Calculated properties

When the gas-phase ion-pair formation e⁻ + Y(iPr)Cl2 → Y(iPr)Cl⁺ + Cl⁻ + e⁻ is calculated with PBE0-D3(BJ)//ωB97X-D3(BJ) (remark: not checked against measurements), the thermochemical threshold energy at 0 K is 7.36 eV. When the gas-phase dissociative ionization e⁻ + NbCl4(NEtMe) → NbCl3(NEtMe)⁺ + Cl + 2 e⁻ is calculated with B2GP-PLYP-D3(BJ)//ωB97X-D3(BJ) (remark: not checked against measurements), the thermochemical threshold energy at 0 K is 9.93 eV. When the gas-phase ion-pair formation e⁻ + In(NH2)(NHtBu)2 → In(NHtBu)2⁺ + NH2⁻ + e⁻ is calculated with B2GP-PLYP-D3(BJ)//ωB97X-D3(BJ) (remark: not checked against measurements), the thermochemical threshold energy at 0 K is 8.26 eV. We ran CCSD(T)//ωB97X-D3(BJ) on the gas-phase dissociative electron attachment e⁻ + SbH2(NEt2) → SbH(NEt2) + H⁻ (remark: not checked against measurements) and found that its thermochemical threshold energy at 0 K is 1.90 eV. We ran PBE0-D3(BJ)//ωB97X-D3(BJ) on the gas-phase dissociative ionization e⁻ + Mg(NHMe)(NEtMe) → Mg(NEtMe) + NHMe⁺ (rearranged) + 2 e⁻ (remark: not checked against measurements) and found that its thermochemical threshold energy at 0 K is 9.06 eV. When the gas-phase ion-pair formation e⁻ + La(NH2)(NEtMe)2 → La(NEtMe)2⁺ (rearranged) + NH2⁻ + e⁻ is calculated with r2SCAN-D4//ωB97X-D3(BJ) (remark: not checked against measurements), the thermochemical threshold energy at 0 K is 7.74 eV. We ran ωB97M-V//ωB97X-D3(BJ) on the gas-phase ion-pair formation e⁻ + NbF5(PMe3) → NbF5⁻ + PMe3⁺ + e⁻ (remark: not checked against measurements) and found that its thermochemical threshold energy at 0 K is 6.97 eV. We ran ωB97M-V//ωB97X-D3(BJ) on dissociative ionization of gaseous Cr(CO)$_{5}$(NH$_{3}$) by electron impact to give Cr(CO)$_{5}$ + NH$_{3}$⁺ + 2 e⁻ (remark: not checked against measurements) and found that its thermochemical threshold energy at 0 K is 11.26 eV. We ran ωB97M-V//ωB97X-D3(BJ) on the gas-phase dissociative electron attachment e⁻ + Pt(MeCp)HMe2 → PtHMe2 + MeCp⁻ (remark: not checked against measurements) and found that its thermochemical threshold energy at 0 K is 1.76 eV. We ran CCSD(T)//ωB97X-D3(BJ) on the Zn(SiCl$_{3}$) + Cl⁻ channel of DEA to gaseous Zn(SiCl$_{3}$)Cl (remark: not checked against measurements) and found that its thermochemical threshold energy at 0 K is 1.02 eV. We ran r2SCAN-D4//ωB97X-D3(BJ) on the gas-phase dissociative ionization e⁻ + As(NEtMe)2(OH) → As(NEtMe)(OH)⁺ + NEtMe + 2 e⁻ (remark: not checked against measurements) and found that its thermochemical threshold energy at 0 K is 8.46 eV. When the gas-phase dissociative electron attachment e⁻ + InCl2(NC4H8) → InCl(NC4H8) + Cl⁻ (ligand: pyrrolidino) is calculated with CCSD(T)//ωB97X-D3(BJ) (remark: not checked against measurements), the thermochemical threshold energy at 0 K is 0.15 eV.